DFT results

[DD-PBE0 on HSE06 geometries] diamond cubic Si in Fd-3m, Mo_i, charge +1, spin 1/2, about C3v symmetry, nucleus: Si with 4 Si at 2.36 to 2.37 Å, 5.93 Å from the atom with the most spin, mean of 3 alike (remark: sensitive to the k-mesh): net spin within the atom's Voronoi cell = 0.009 electrons
[DD-PBE0 on HSE06 geometries] 4H-SiC, O_C–H_i complex, 4H polytype, charge 0, spin 1/2, on the quasi-cubic site of C, about C1 symmetry, nucleus: Si with 4 C at 1.86 to 1.89 Å, 2.93 Å from the atom with the most spin (remark: this charge is never the stable one): net spin within the atom's Voronoi cell = 0.029 electrons
[r2SCAN on HSE06 geometries] monoclinic HfO2 in P2_1/c, Ti_Hf–Va_O complex, charge +1, spin 1/2, on the O site with 3 Hf at a mean 2.08 Å, about C1 symmetry, nucleus: Hf with 6 O at 2.00 to 2.21 Å, 3.56 Å from the atom with the most spin: net spin within the atom's Voronoi cell = 0.031 electrons
[HSE06 hybrid DFT] β-Si3N4, Ta_i, charge +3, spin 1, about S6 symmetry, nucleus: Si with 4 N at 1.73 to 1.75 Å, 5.77 Å from the atom with the most spin, mean of 6 alike: net spin within the atom's Voronoi cell = 0.000 electrons